Computed values

When an O atom (bonded to 3 Ga and 1 Zn; 2.60 Å from the defect) at interstitial H (charge -1; as H on metal; nearest metals Ga at 1.6 Å, Zn at 1.8 Å, Ga at 2.8 Å, Ga at 2.9 Å and In at 3.1 Å) in amorphous InGaZnO_x (In/Ga/Zn molar ratio 1/4/1) is calculated with HSE06 on r²SCAN geometries (remark: such values missed their lab check; a learned potential made the glass; usually not the lowest form at this charge; includes a lasting rearrangement of the glass), the nuclear quadrupole coupling constant C_Q of ¹⁷O is -2.59 MHz.
We ran LAK on r²SCAN geometries on an O atom (bonded to 2 In and 2 Zn; 2.54 Å from the defect) at an O vacancy (charge 0; the missing O was bonded to 3 In and 1 Zn; nearest metals In at 1.9 Å, Zn at 2.3 Å, In at 2.4 Å, In at 2.5 Å and Zn at 2.8 Å) in amorphous InGaZnO_x (In/Ga/Zn molar ratio 2/1/3) (remark: such values missed their lab check; a learned potential made the glass; it may ionize in a larger cell) and found that its nuclear quadrupole coupling constant C_Q of ¹⁷O is 1.87 MHz.
When an O atom (bonded to 4 In; 3.32 Å from the defect) at interstitial H (charge -1; as a hydroxyl; nearest metals In at 2.7 Å, In at 2.8 Å, In at 2.8 Å, In at 3.0 Å and In at 3.0 Å) in amorphous InGaZnO_x (In/Ga/Zn molar ratio 10/1/1) is calculated with r2SCAN (remark: such values missed their lab check; a learned potential made the glass; metals trap two of the electrons, and in HSE06 such forms are almost never as stable as charge +1; includes a lasting rearrangement of the glass), the nuclear quadrupole coupling constant C_Q of ¹⁷O is 2.79 MHz and the EFG asymmetry parameter η is 0.70.
When an O atom (bonded to 2 In, 1 Ga and 1 Zn; 3.38 Å from the defect) at interstitial H (charge -1; as H on metal; nearest metals Ga at 1.6 Å, In at 2.6 Å, Ga at 2.7 Å, Zn at 2.7 Å and Ga at 2.8 Å) in amorphous In-Ga-Zn oxide (In:Ga:Zn = 2:1:1) is calculated with r2SCAN (remark: such values missed their lab check; a learned potential made the glass; usually not the lowest form at this charge; the sign means little, as η is near 1), the nuclear quadrupole coupling constant C_Q of ¹⁷O is -2.79 MHz and the EFG asymmetry parameter η is 0.95.
We ran r2SCAN on an O atom (bonded to 2 In and 2 Zn; 3.62 Å from the defect) at interstitial H (charge +1; as a hydroxyl; nearest metals Zn at 2.3 Å, Zn at 2.4 Å, Zn at 2.5 Å, In at 2.6 Å and Zn at 2.7 Å) in indium zinc oxide (amorphous, 1 In per 2 Zn) (remark: such values missed their lab check; a learned potential made the glass; includes a lasting rearrangement of the glass) and found that its nuclear quadrupole coupling constant C_Q of ¹⁷O is -3.28 MHz and its EFG asymmetry parameter η is 0.72.
We ran r2SCAN on an O atom (bonded to 3 Ga at 1.80 to 2.05 Å) in gallium zinc oxide (amorphous, 5 Ga per 1 Zn) (quenched sample no. 8, free of defects) (remark: such values missed their lab check; a learned potential made the glass) and found that its nuclear quadrupole coupling constant C_Q of ¹⁷O is -4.26 MHz and its EFG asymmetry parameter η is 0.72.
We ran r2SCAN on an O atom (bonded to 1 In and 2 Zn; 1.66 Å from the defect) at interstitial H (charge -1; as a hydroxyl; nearest metals Zn at 2.3 Å, In at 2.5 Å, Zn at 2.5 Å, Zn at 2.7 Å and In at 3.0 Å) in indium zinc oxide (amorphous, 1 In per 1 Zn) (remark: such values missed their lab check; a learned potential made the glass; it may ionize in a larger cell; metals trap two of the electrons, and in HSE06 such forms are almost never as stable as charge +1; includes a lasting rearrangement of the glass; the sign means little, as η is near 1) and found that its nuclear quadrupole coupling constant C_Q of ¹⁷O is -4.32 MHz and its EFG asymmetry parameter η is 0.91.
We ran r2SCAN on an O atom (of a hydroxyl; neighbours Ga at 2.03 Å (which has 5 O), Ga at 2.10 Å (5 O), In at 2.31 Å (6 O); H at 0.971 Å; 0.97 Å from the defect) at interstitial H (charge +1; as a hydroxyl; nearest metals Ga at 2.5 Å, In at 2.6 Å, Ga at 2.6 Å, Ga at 2.7 Å and In at 2.8 Å) in indium gallium oxide (amorphous, 1 In per 1 Ga) (remark: such values missed their lab check; a learned potential made the glass; includes a lasting rearrangement of the glass) and found that its nuclear quadrupole coupling constant C_Q of ¹⁷O is -6.73 MHz and its EFG asymmetry parameter η is 0.37.
We ran LAK on r²SCAN geometries on an O atom (bonded to 2 In and 2 Ga; 3.09 Å from the defect) at an O vacancy (charge +2; the missing O was bonded to 1 In, 1 Ga and 1 Zn; nearest metals Ga at 2.1 Å, Zn at 2.1 Å, In at 2.2 Å, Ga at 3.1 Å and Ga at 3.3 Å) in amorphous InGaZnO_x (In/Ga/Zn molar ratio 3/2/1) (remark: such values missed their lab check; a learned potential made the glass) and found that its nuclear quadrupole coupling constant C_Q of ¹⁷O is 2.23 MHz.
We ran r2SCAN on an O atom (bonded to 4 In; 3.50 Å from the defect) at an O vacancy (charge +2; the missing O was bonded to 3 In; nearest metals In at 2.3 Å, In at 2.4 Å, In at 2.4 Å, In at 3.2 Å and In at 3.5 Å) in indium zinc oxide (amorphous, 5 In per 1 Zn) (remark: such values missed their lab check; a learned potential made the glass) and found that its nuclear quadrupole coupling constant C_Q of ¹⁷O is 2.82 MHz and its EFG asymmetry parameter η is 0.42.
We ran r2SCAN on an O atom (bonded to 1 Ga and 2 Zn; to 1 Ga and 3 Zn without the defect; 3.77 Å from the defect) at interstitial H (charge -1; as a hydroxyl; nearest metals Ga at 2.5 Å, Ga at 2.7 Å, Ga at 3.1 Å, Ga at 3.3 Å and Ga at 3.3 Å) in gallium zinc oxide (amorphous, 2 Ga per 1 Zn) (remark: such values missed their lab check; a learned potential made the glass; metals trap two of the electrons; includes a lasting rearrangement of the glass) and found that its nuclear quadrupole coupling constant C_Q of ¹⁷O is 4.80 MHz and its EFG asymmetry parameter η is 0.59.
We ran HSE06 on r²SCAN geometries on an O atom (bonded to 3 In and 1 Zn at 1.94 to 2.29 Å) in amorphous InGaZnO_x (In/Ga/Zn molar ratio 5/1/3) (quenched sample no. 6, free of defects) (remark: such values missed their lab check; a learned potential made the glass) and found that its nuclear quadrupole coupling constant C_Q of ¹⁷O is 2.64 MHz.
We ran HSE06 on r²SCAN geometries on an O atom (bonded to 2 Ga and 1 Zn; 3.71 Å from the defect) at interstitial H (charge +1; as a hydroxyl; nearest metals Zn at 2.2 Å, Ga at 2.3 Å, Zn at 2.4 Å, Zn at 2.6 Å and Ga at 2.6 Å) in amorphous Ga-Zn oxide (Ga:Zn = 1:1) (remark: such values missed their lab check; a learned potential made the glass) and found that its nuclear quadrupole coupling constant C_Q of ¹⁷O is 4.66 MHz.
We ran HSE06 on r²SCAN geometries on an O atom (bonded to 2 In and 2 Zn; 3.57 Å from the defect) at interstitial H (charge +1; as a hydroxyl; nearest metals Zn at 2.3 Å, Zn at 2.4 Å, Zn at 2.8 Å, Zn at 2.8 Å and Zn at 2.8 Å) in indium zinc oxide (amorphous, 1 In per 5 Zn) (remark: such values missed their lab check; a learned potential made the glass) and found that its nuclear quadrupole coupling constant C_Q of ¹⁷O is 2.01 MHz.
We ran LAK on r²SCAN geometries on an O atom (bonded to 1 In and 2 Zn; 2.97 Å from the defect) at an O vacancy with one H 2.2 Å away (charge -1; as H on metal; the missing O was bonded to 1 In, 1 Ga and 1 Zn; the metals nearest to the vacant site are In at 1.6 Å, Ga at 1.7 Å, Zn at 2.5 Å, Zn at 2.7 Å and Ga at 3.7 Å) in amorphous InGaZnO4 (a-InGaZnO4) (remark: such values missed their lab check; a learned potential made the glass; metals trap two of the electrons, and in HSE06 such forms are almost never as stable as charge +1; the sign means little, as η is near 1) and found that its nuclear quadrupole coupling constant C_Q of ¹⁷O is 4.47 MHz.
We ran LAK on r²SCAN geometries on an O atom (bonded to 1 In and 3 Ga; 3.05 Å from the defect) at interstitial H (charge +1; as a hydroxyl; nearest metals Ga at 2.5 Å, In at 2.6 Å, Ga at 2.7 Å, In at 2.9 Å and Ga at 2.9 Å) in amorphous In-Ga-Zn oxide (In:Ga:Zn = 2:3:1) (remark: such values missed their lab check; a learned potential made the glass) and found that its nuclear quadrupole coupling constant C_Q of ¹⁷O is 4.46 MHz.
We ran HSE06 on r²SCAN geometries on an O atom (bonded to 1 In and 2 Ga at 1.85 to 2.11 Å) (the higher in coupling of 2 such) in indium gallium oxide (amorphous, 1 In per 2 Ga) (quenched sample no. 5, free of defects) (remark: such values missed their lab check; a learned potential made the glass) and found that its nuclear quadrupole coupling constant C_Q of ¹⁷O is 6.09 MHz.
We ran HSE06 on r²SCAN geometries on an O atom (bonded to 1 In and 2 Zn; 3.46 Å from the defect) at an O vacancy holding two H (charge +2; as one H on metal and a hydroxyl; the missing O was bonded to 1 In, 1 Ga and 2 Zn; nearest metals Zn at 2.0 Å, Zn at 2.0 Å, In at 2.2 Å, Ga at 2.4 Å and Zn at 3.4 Å) in amorphous InGaZnO_x (In/Ga/Zn molar ratio 1/1/2) (remark: such values missed their lab check; a learned potential made the glass) and found that its nuclear quadrupole coupling constant C_Q of ¹⁷O is 5.14 MHz.
When an O atom (bonded to 3 In and 1 Ga; 3.21 Å from the defect) at an O vacancy (charge 0; the missing O was bonded to 2 In and 2 Ga; nearest metals In at 1.7 Å, Ga at 1.7 Å, In at 2.1 Å, Ga at 2.9 Å and Ga at 3.6 Å) in indium gallium oxide (amorphous, 2 In per 1 Ga) is calculated with LAK on r²SCAN geometries (remark: such values missed their lab check; a learned potential made the glass; includes a lasting rearrangement of the glass), the nuclear quadrupole coupling constant C_Q of ¹⁷O is 2.87 MHz.
When an O atom (bonded to 3 Ga; 3.91 Å from the defect) at interstitial H (charge -1; as a hydroxyl; nearest metals Ga at 2.4 Å, Ga at 2.6 Å, Ga at 3.0 Å, Ga at 3.4 Å and Ga at 3.4 Å) in amorphous Ga2O3 (a-Ga2O3) is calculated with LAK on r²SCAN geometries (remark: such values missed their lab check; a learned potential made the glass; metals trap two of the electrons; includes a lasting rearrangement of the glass), the nuclear quadrupole coupling constant C_Q of ¹⁷O is 4.97 MHz.
When an O atom (bonded to 3 In; 3.34 Å from the defect) at two interstitial H from a split H2 (charge 0; as one H on metal and a hydroxyl; the metals nearest to either H are Zn at 1.7 Å, Zn at 1.8 Å, In at 2.7 Å, Zn at 2.7 Å and Zn at 2.7 Å) in amorphous InGaZnO_x (In/Ga/Zn molar ratio 5/1/6) is calculated with HSE06 on r²SCAN geometries (remark: such values missed their lab check; a learned potential made the glass), the nuclear quadrupole coupling constant C_Q of ¹⁷O is 5.86 MHz.
We ran r2SCAN on an O atom (bonded to 1 In, 1 Ga and 2 Zn; 2.40 Å from the defect) at interstitial H (charge -1; as a hydroxyl; nearest metals Zn at 2.4 Å, In at 2.6 Å, Ga at 2.6 Å, Ga at 2.6 Å and Zn at 2.7 Å) in amorphous InGaZnO_x (In/Ga/Zn molar ratio 1/3/6) (remark: such values missed their lab check; a learned potential made the glass; metals trap two of the electrons, and in HSE06 such forms are almost never as stable as charge +1) and found that its nuclear quadrupole coupling constant C_Q of ¹⁷O is 2.40 MHz and its EFG asymmetry parameter η is 0.80.
We ran r2SCAN on an O atom (bonded to 4 In at 2.06 to 2.35 Å) (the lower in coupling of 2 such) in amorphous In-Ga-Zn oxide (In:Ga:Zn = 4:1:1) (defect-free, quenched sample 5) (remark: such values missed their lab check; a learned potential made the glass) and found that its nuclear quadrupole coupling constant C_Q of ¹⁷O is -3.11 MHz and its EFG asymmetry parameter η is 0.65.
We ran r2SCAN on an O atom (bonded to 2 In and 2 Zn at 2.12 to 2.14 Å) in amorphous InGaZnO_x (In/Ga/Zn molar ratio 3/1/1) (quenched sample no. 8, free of defects) (remark: such values missed their lab check; a learned potential made the glass) and found that its nuclear quadrupole coupling constant C_Q of ¹⁷O is 2.55 MHz and its EFG asymmetry parameter η is 0.28.